Computed values

Y4Rh4Ge3 (No. 15) / r2SCAN / DOS(EF) 0.42 per eV per atom